Computed values

a-InGaZnO$_{4}$, In atom (bonded to 6 O at 2.10 to 2.43 Å) (the higher in coupling of 2 such), undefected host, quenched structure no. 6 by r²SCAN with semicore states (remark: such values missed their lab check, which had only other elements; a learned potential made the glass) => ¹¹⁵In quadrupolar coupling constant C_Q 201 MHz
amorphous SiO2 with 4.1 OH per nm², reaction O-H* + Mo(cht)(CO)3 → O-Mo(CO)3(cht·H)* (Mo(cht)(CO)3 = tricarbonyl(cycloheptatriene)molybdenum) at a full inhibitor layer of acetic acid (bound by AcOH + OH* → C2H3O2* + H2O; 3.4 per nm²), less one molecule per cell,, 1.45 nm² cell by HSE06-D3(BJ)//r²SCAN+rVV10 (remark: not checked against measurements; one patch of a glass that a learned potential made; the slab has a lower form) => transition-state energy relative to the separated reactants 0.48 eV, ΔE‡ (from the adsorbed state) 1.34 eV, transition-state energy difference between the inhibited and uninhibited surfaces (inhibited − uninhibited, each at its best site) 0.51 eV, reaction energy from the separated reactants to the adsorbed products -0.38 eV